Calculated properties

| Compound | Space group | System | Functional | Remark | M_tot per cell [μB] | Maximum site-projected spin moment [μB] |
|---|---|---|---|---|---|---|
| tetragonal Y2Co4Si3P | P4mm | neutral Y monovacancy (next to 8 Co, 4 P and 4 Si), supercell of 40 atoms | r2SCAN | doubtful | 4.697 | 0.680 |